Simulation summary

At the LAK on r2SCAN geometries level, an O atom (bonded to 2 In and 1 Ga; 3.21 Å from the defect) at interstitial H (charge +1; as a hydroxyl; nearest metals Ga at 2.5 Å, Ga at 2.6 Å, In at 2.8 Å, Ga at 2.8 Å and Ga at 2.8 Å) in amorphous In-Ga-O with In:Ga = 1:5 (remark: such values missed their lab check; a learned potential made the glass; includes a lasting rearrangement of the glass) shows a ¹⁷O quadrupolar coupling constant C_Q of 4.46 MHz.
At the r2SCAN on r2SCAN+rVV10 geometries level, the reaction Si-O + NH3 → Si-NH2 + H-O of one molecule with one Si-O bond in densified amorphous SiO2 (at one 1.61 Å bond picked as typical, with the attacked Si bonded to 4 O, and the leaving O to 2 Si at an angle of 148° to the bond) (remark: the same calculation in r2SCAN+rVV10 missed its lab check on reaction energies; the glass is a bond-switching model; other bonds change too) shows an energy of reaction from the separated gas molecule and glass, negative when energetically favored of 1.60 eV.
According to r2SCAN, a Zn atom (bonded to 4 O; 3.79 Å from the defect) at an O vacancy with one H 4.0 Å away (charge -1; as H on metal; the missing O was bonded to 1 In, 1 Ga and 1 Zn; the metals nearest to the vacant site are Ga at 1.4 Å, In at 1.7 Å, Zn at 2.2 Å, Zn at 3.3 Å and In at 3.5 Å) in a-InGaZnO4 (remark: not checked against measurements; a learned potential made the glass; metals trap two of the electrons, and in HSE06 such forms are almost never as stable as charge +1; without the cell's charged background, about 0.2 eV higher per unit of positive charge; with the core hole its sign may differ) has a Zn 1s XPS binding energy shift (initial-state approximation) referenced to the mean of all Zn sites in the defect-free film of 0.03 eV and a change in the atom's initial-state Zn 1s binding energy on introducing the defect of 0.19 eV.
At the optB88-vdW on rev-vdW-DF2 geometries level, an ordered monolayer of the amine C4H11N (R-NH2 → RNH2*, R = butyl) on adsorbate-free rutile-type SnO2(110) (remark: this kind of calculation missed its lab check; sensitive to the slab's thickness; at one density or more, not every molecule is bonded to the surface) shows a grafting density giving the lowest per-molecule energy (of 2.33, 3.11 and 4.66) of 2.33 molecules/nm².
At the r2SCAN+rVV10 level, the reaction Ge-Se + NH3 → Ge-NH2 + H-Se of one molecule with one Ge-Se bond in GeSe (amorphous) (at one 2.4 Å bond picked as typical, with the attacked Ge bonded to 2 Se and 2 Ge, and the leaving Se to 2 Ge at an angle of 94° to the bond, with the molecule beside it, before it reacts) (remark: a learned potential made the glass; other bonds change too) shows an internuclear distance r between the attacked germanium and the leaving selenium of 2.42 angstrom, a d(Ge–N) between the attacked atom and the N from the molecule of 3.45 angstrom, a distance between the N of the molecule and the transferred H of 1.02 angstrom and an interatomic distance between the departing Se and the migrating H of 4.12 angstrom.
At the r2SCAN level, W impurity in Ru2Al3 in I4/mmm, No. 139 (chemical potentials bounded by the elemental phases or spontaneous vacancy formation, competing compounds not considered) (remark: this method missed its lab check; this route is in doubt) shows an activation energy for Ru-vacancy-mediated diffusion at equilibrium under Ru-rich conditions, referenced to the most stable site of 8.54 eV and an activation energy for Ru-vacancy-mediated diffusion at equilibrium under Al-rich conditions, referenced to the most stable site of 3.76 eV.
According to r2SCAN with half a core hole, an O atom (of a hydroxyl; neighbours In at 2.16 Å (which has 6 O), In at 2.22 Å (5 O), In at 2.46 Å (6 O); H at 0.970 Å; 0.97 Å from the defect) at interstitial H (charge +1; as a hydroxyl; nearest metals In at 2.5 Å, In at 2.6 Å, In at 2.6 Å, In at 2.8 Å and In at 3.1 Å) in amorphous oxide with a metal composition of In:Ga:Zn = 10:1:1 (broadened by 1 eV, energy scale aligned to the experimental peak of ZnO) (remark: not checked against measurements; a learned potential made the glass; includes a lasting rearrangement of the glass) has a σ_peak (O K-edge absorption, 1st of 3 peaks) of 0.92 Mb, a cross section at the 2nd of 3 maxima in the O K-edge NEXAFS of 0.98 Mb and a peak absorption cross section σ_peak at the oxygen K edge (3rd peak out of 3) of 1.11 Mb.
At the DD-RSH-CAM level, Ir on Pb's site in galena (PbS) in Fm-3m (remark: this method missed its lab check) shows a highest thermodynamically stable charge state of 1 e and a lowest stable charge state of 0.00 e.
At the HSE06 level, the Vac_Al-N_O complex in theta-alumina (charge -1, spin 1/2, on the Al site with 4 O at a mean 1.77 Å and the O site with 3 Al at a mean 1.79 Å, about C1 symmetry, nucleus: O with 3 Al at 1.76 to 1.89 Å, 3.12 Å from the atom with the most spin) (remark: this charge is never the stable one) shows a Fermi contact hyperfine coupling a_iso of ¹⁷O of -4.17 MHz, an A_dip(¹⁷O) (A∥ = A_iso + 2A_dip) of -2.51 MHz, an eQV_zz/h at the ¹⁷O nucleus of 2.74 MHz, an EFG asymmetry parameter η of 0.35, a net spin within the atom's Voronoi cell of 0.014 electrons and a Ns↑ − Ns↓ in the atom's PAW sphere of 0.001 electrons.
At the DD-PBE0 on HSE06 geometries level, the P_In-P_In complex in ZB indium phosphide (charge -1, spin 1/2, about C1 symmetry, nucleus: In with 4 P at 2.55 to 2.57 Å, 3.74 Å from the atom with the most spin) (remark: this charge is never the stable one) shows a net spin within the atom's Voronoi cell of 0.025 electrons.
At the HSE06 level, Mg on B's site next to a vacancy of N in BN in F-43m (charge +1, spin 1/2, about C3v symmetry, nucleus: N with 4 B at 1.49 to 1.61 Å, 1.49 Å from the atom with the most spin, mean of 6 alike) shows a smallest-magnitude principal value of the ¹⁴N hyperfine tensor of -0.43 MHz, a principal component of A(¹⁴N) with the second-largest magnitude of -0.55 MHz, a principal ¹⁴N hyperfine coupling constant of largest magnitude of 3.50 MHz and a core contribution to A_iso(¹⁴N) of -0.95 MHz.
According to r2SCAN, an O atom (bonded to 2 Ga and 1 Zn; to 2 Ga and 2 Zn without the defect; 2.71 Å from the defect) at interstitial H (charge -1; as H on metal; nearest metals Ga at 1.7 Å, Zn at 1.8 Å, Ga at 2.7 Å, Ga at 3.1 Å and In at 3.2 Å) in amorphous oxide with a metal composition of In:Ga:Zn = 2:3:1 (remark: not checked against measurements; a learned potential made the glass; usually not the lowest form at this charge; without the cell's charged background, about 0.2 eV higher per unit of positive charge; with the core hole its sign may differ) has an O 1s XPS binding energy shift (initial-state approximation) referenced to the mean of all O sites in the defect-free film of 0.01 eV and a change in the atom's initial-state O 1s binding energy on introducing the defect of -0.25 eV.